DFT results

compound	space group	system	functional	mean outward relaxation of the nearest neighbours around the defect [Å]	maximum host-atom displacement [Å]
Ge$_2$SiN$_4$	No. 9	V$_{\mathrm{Si}}$ (q = 0) defect, calculated in a cell of 28 atoms	r2SCAN meta-GGA	0.147	0.230
GaIn$_3$Se$_4$	No. 156	V$_{\mathrm{Ga}}$ (q = 0) defect (site 2 of 2), calculated in a cell of 48 atoms	PBE+D3(BJ)	-0.560	1.234
Ta$_3$ZrC$_4$	No. 11	V$_{\mathrm{Ta}}$ (q = 0) defect (site 2 of 3), calculated in a cell of 32 atoms	DFT (PBE)	0.072	0.112
Pt$_5$Ru$_3$	No. 12	Ru$_{\mathrm{Pt}}$ (q = 0) defect (next to 7 Pt and 5 Ru), calculated in a cell of 24 atoms	DFT (PBEsol)	-0.033	0.051
TiSe	No. 62	V$_{\mathrm{Ti}}$ (q = 0) defect, calculated in a cell of 32 atoms	DFT (PBE)	0.010	0.159
AlGaP$_2$	No. 115	V$_{\mathrm{P}}$ (q = 0) defect (next to 4 Al), calculated in a cell of 32 atoms	DFT-LDA	-0.212	0.224
Sn$_3$HfS$_8$	No. 166	V$_{\mathrm{S}}$ (q = 0) defect (next to 3 Sn), calculated in a cell of 24 atoms	DFT (PBE)	0.061	0.543
Sc$_2$YN$_3$	No. 10	Y$_{\mathrm{Sc}}$ (q = 0) defect (site 1 of 3), calculated in a cell of 24 atoms	r2SCAN meta-GGA	0.060	0.068
MoWSe$_4$	No. 187	Mo$_{\mathrm{Se}}$ (q = 0) defect (next to 3 W), calculated in a cell of 24 atoms	rVV10	-0.092	0.096
Ga$_3$InSeS$_3$	No. 156	V$_{\mathrm{Se}}$ (q = 0) defect, calculated in a cell of 32 atoms	PBE+D3(BJ)	-0.214	0.221
AlGaO$_3$	No. 1	V$_{\mathrm{O}}$ (q = 0) defect (site 5 of 6), calculated in a cell of 30 atoms	DFT (PBEsol)	-0.058	0.423
InGa2AlO6	R3	neutral In-on-Al antisite, 40-atom cell	DFT (PBEsol)	0.168	0.226
Sn$_2$NbS$_4$Se$_2$	No. 156	S$_{\mathrm{Se}}$ (q = 0) defect (next to 3 Nb), calculated in a cell of 36 atoms	PBE+D3(BJ)	-0.051	0.055
Al$_4$Cu$_3$	No. 12	Al$_{\mathrm{Cu}}$ (q = 0) defect (next to 7 Al and 5 Cu), calculated in a cell of 35 atoms	DFT (PBE)	0.035	0.172
In3Ga4AlP8	Pm	neutral In vacancy (site 1 of 3), 32-atom cell	DFT (PBE)	-0.102	0.326
TiSn2S3Se3	P3m1	neutral Sn vacancy (site 1 of 2), 36-atom cell	PBE+D3(BJ)	-0.211	1.252
Al$_9$Nb$_3$Ti$_4$	No. 123	V$_{\mathrm{Al}}$ (q = 0) defect (next to 8 Al and 4 Ti), calculated in a cell of 32 atoms	DFT (PBEsol)	-0.004	0.060
PtHfSi	No. 62	Pt$_{\mathrm{Si}}$ (q = 0) defect, calculated in a cell of 24 atoms	DFT (PBE)	0.046	0.205
eta2-CuAl	No. 12	V$_{\mathrm{Al}}$ (q = 0) defect (next to 3 Al and 8 Cu), calculated in a cell of 30 atoms	DFT (PBEsol)	-0.039	0.236
TiNb$_2$Ta$_2$C$_5$	No. 8	V$_{\mathrm{C}}$ (q = 0) defect (site 1 of 5), calculated in a cell of 30 atoms	DFT (PBE)	0.108	0.134
ZnCdMgTe$_3$	No. 156	Zn$_{\mathrm{Mg}}$ (q = 0) defect (site 2 of 2), calculated in a cell of 48 atoms	r2SCAN meta-GGA	-0.102	0.104
Ga$_2$InAs$_3$	No. 156	As$_{\mathrm{Ga}}$ (q = 0) defect (site 2 of 2), calculated in a cell of 24 atoms	DFT (PBE)	0.072	0.099
LuY$_3$La$_2$O$_9$	No. 8	La$_{\mathrm{Y}}$ (q = 0) defect (site 1 of 3), calculated in a cell of 30 atoms	DFT (PBE)	0.080	0.141
monoclinic In<sub>4</sub>GaAlSb<sub>6</sub>	Pm, #6	neutral point defect V<sub>Sb</sub> (next to 1 Al, 1 Ga and 2 In), simulation box of 24 atoms	r2SCAN meta-GGA	-0.092	0.655
TiSnPb$_2$O$_6$	No. 99	Sn$_{\mathrm{Ti}}$ (q = 0) defect, calculated in a cell of 40 atoms	DFT (PBEsol)	0.093	0.139
Al$_2$Ru$_4$NbTi	No. 166	Ru$_{\mathrm{Nb}}$ (q = 0) defect, calculated in a cell of 32 atoms	DFT (PBE)	-0.027	0.028
GaInO$_3$	No. 8	In$_{\mathrm{Ga}}$ (q = 0) defect (6-fold site), calculated in a cell of 30 atoms	DFT (PBEsol)	0.128	0.197
Ta$_2$Si	No. 140	Ta$_{\mathrm{Si}}$ (q = 0) defect, calculated in a cell of 24 atoms	DFT (PBE)	0.053	0.063
MnZnO2	P1	neutral O vacancy (site 3 of 4), 32-atom cell	DFT (PBE)	-0.201	0.246
Ge$_3$Si$_5$	No. 15	V$_{\mathrm{Ge}}$ (q = 0) defect (next to 1 Ge and 3 Si), calculated in a cell of 32 atoms	DFT (PBE)	-0.152	0.229
Ir2Pd	I4/mmm	neutral Ir vacancy, 27-atom cell	DFT (PBE)	-0.051	0.115
A15 GaNb$_3$	No. 223	Ga$_{\mathrm{Nb}}$ (q = 0) defect, calculated in a cell of 32 atoms	r2SCAN meta-GGA	0.029	0.066